Compound; Space group; Theory; Remark; Bulk modulus [GPa]
tetragonal Ag3Co; I4/mmm; DFT (PBEsol); not the ground state; 129
Ba2Y2Ag2S2Te3Se; Cm; r2SCAN meta-GGA; -; 46
orthorhombic ordered Sc0.25Ga0.25Al0.5N; Cmmm; DFT (PBEsol); -; 239
Ag8Te3Se; P1; PET-OMAD-S+D3(BJ) (machine-learned potential); -; 60
PtNiB2; Pmn21; DFT (PBEsol); -; 236
In2TaNbO8; P2; DFT (PBEsol); -; 177
rhombohedral CsInO2; R3m; DFT (PBEsol); -; 91
monoclinic TaCoRh; C2/m; PET-OMat-S (machine-learned potential); -; 235
orthorhombic BaAu2SnSe4; I222; DFT (PBEsol); -; 30
tetragonal ordered Cd0.25Hg0.25Zn0.5Se; P-42m; DFT (PBEsol); -; 58
rhombohedral Ni2Ag3; R-3m; EAM (force field); -; 120
orthorhombic ordered Ge0.25Sn0.75O2; Pmmm; r2SCAN meta-GGA; -; 215
Mg2Zn3S2Te3; R3m; DFT (PBEsol); -; 50
tetragonal ZnNiP; P4/nmm; DFT (PBEsol); -; 143
tetragonal CaZr2Ni2; I4/mmm; PET-OMat-S (machine-learned potential); -; 84
triclinic As2TeSeCl2; P-1; optB88-vdW; -; 26
cubic K2WO4; Fd-3m; PET-MAD-S 1.6 (machine-learned potential); -; 44
tetragonal SrCuGe3; I4mm; PET-OMat-S (machine-learned potential); -; 62
tetragonal Zn2AuCu; P4/mmm; DFT (PBEsol); -; 139
AlInGa2O6; Cm; SevenNet-l3i5+D3(BJ) (machine-learned potential); -; 65
Ir2PdMg3; Cmmm; HSE06 hybrid DFT; -; 139
cubic La3AlC; Pm-3m; r2SCAN meta-GGA; -; 58
tetragonal CoNi2Ga3; P4/mmm; AM05; -; 185
rhombohedral RbYSeTe; R3m; DFT (PBEsol); -; 34